First-principles data

At the r2SCAN meta-GGA level, N on O's site next to N on O's site in MgO (Fm-3m) (charge +2, D2h symmetry) shows a N-N bond distance at the defect site of 1.308 Å and a total spin magnetic moment of 2 Bohr magnetons.